{"formula": "ordered In0.5Ga0.5As", "case": "primary knock-on indium atom, CuAu-ordered zinc blende, PKA bonded to 4 As, 144-atom supercell, 0 K, recoil along [0.59 -0.24 1], 47° from the nearest bond direction, impact parameter 1.1 Å to the As atom 4.7 Å ahead, single trajectory at E_PKA = 13.1 eV", "xc": "r²SCAN molecular dynamics", "distance of the primary knock-on atom (PKA) from its initial position at 76.1 fs [Å]": 2.76, "distance of the primary knock-on atom (PKA) from its initial position at 111.08 fs [Å]": 3.19, "distance of the primary knock-on atom (PKA) from its initial position at 169.88 fs [Å]": 3.60, "distance of the primary knock-on atom (PKA) from its initial position at 252.38 fs [Å]": 4.02, "distance of the primary knock-on atom (PKA) from its initial position at 376.92 fs [Å]": 4.17, "distance of the primary knock-on atom (PKA) from its initial position at 556.92 fs [Å]": 4.37}
{"formula": "InGaZnO4 (IGZO)", "case": "primary knock-on oxygen atom, Ga/Zn-ordered layered cell with b shortest and c longest, coordinated by 2 Ga and 2 Zn, 182-atom cell, 0 K, kick direction [0.73 1 0.09], 38° off the closest bond direction, missing the O atom 3.2 Å downrange by 0.5 Å, one MD trajectory at 15.7 eV recoil energy", "xc": "r²SCAN molecular dynamics", "remark": "may be off, as a trajectory didn't conserve energy well", "distance of the primary knock-on atom (PKA) from its initial position at 2.45 fs [Å]": 0.33, "distance of the primary knock-on atom (PKA) from its initial position at 4.09 fs [Å]": 0.54, "distance of the primary knock-on atom (PKA) from its initial position at 5.77 fs [Å]": 0.74, "distance of the primary knock-on atom (PKA) from its initial position at 8.52 fs [Å]": 1.01, "distance of the primary knock-on atom (PKA) from its initial position at 12.66 fs [Å]": 1.39, "distance of the primary knock-on atom (PKA) from its initial position at 19.04 fs [Å]": 1.94}
{"formula": "Sb2Te3 (antimony telluride)", "case": "primary knock-on tellurium atom, tetradymite structure, primary knock-on atom coordinated by 3 Sb, 140-atom simulation cell at 0 K with the r2SCAN+rVV10 lattice, Miller-Bravais recoil direction [0.09 0.91 -1 0.08], 16° from the nearest bond direction, straight-line path passing 0.8 Å from the Sb atom 2.9 Å ahead, single 17.2 eV recoil event", "xc": "r²SCAN molecular dynamics", "distance of the primary knock-on atom (PKA) from its initial position at 880.59 fs [Å]": 0.60}
{"formula": "BN (boron nitride)", "sg": "F-43m", "case": "primary knock-on boron atom, single 27.1 eV recoil event in a 184-atom cell at 0 K, 4-fold N coordination, launched ~3° from [110] and 38° from the vector to a bonded neighbour, initial line of flight passing 0.1 Å from the B atom 2.5 Å ahead", "xc": "r²SCAN molecular dynamics", "distance of the primary knock-on atom (PKA) from its initial position at 2.05 fs [Å]": 0.44, "distance of the primary knock-on atom (PKA) from its initial position at 3.08 fs [Å]": 0.65, "distance of the primary knock-on atom (PKA) from its initial position at 4.72 fs [Å]": 0.94, "distance of the primary knock-on atom (PKA) from its initial position at 7.25 fs [Å]": 1.31, "distance of the primary knock-on atom (PKA) from its initial position at 10.2 fs [Å]": 1.63, "distance of the primary knock-on atom (PKA) from its initial position at 15.08 fs [Å]": 1.98}